Computed values

| formula | case | method | remark | energy of the proposed path's top relative to the gas-phase reactant [eV] |
|---|---|---|---|---|
| the reaction MoOCl4* → MoOCl3* + Cl* on Si-terminated Mo3Si(110) precovered with 5.9 CH3 per nm² | 1.35 nm² cell | rev-vdW-DF2 | this method missed its lab check on clean surfaces' barriers; the layer rearranges into a higher form than its reference, and a lower one may exist; no saddle, and the path may rise further | -2.24 |
| the reaction SiHF3* → SiF3* + H* on Ir(100) | - | optB88-vdW//rev-vdW-DF2 | the same calculation in rev-vdW-DF2 missed its lab check; it probably has a faster way to split; no saddle was found on the path; a reactant or product has no intact minimum | -0.27 |